Simulation summary

HISS gives CrF₆Pt (#2) (ferromagnetic (010) planes stacked antiferromagnetically) (remark: doubtful: it includes the strain energy of another functional's geometry) an energy difference ΔE relative to the ferromagnetically initialised solution of -1.01 meV per Cr atom. HSE06 gives BaCrNbO₆Sr (#216) (ferromagnetic (001) planes stacked antiferromagnetically) (remark: doubtful: it includes the strain energy of another functional's geometry) an energy difference ΔE relative to the ferromagnetically initialised solution of -22.40 meV per Cr atom. r2SCAN predicts that Cr₂Pd₃Pt₃ (#69) (ferromagnetic (100) planes stacked antiferromagnetically) (remark: doubtful: it includes the strain energy of another functional's geometry) has an energy difference ΔE relative to the ferromagnetically initialised solution of 63.73 meV per Cr atom.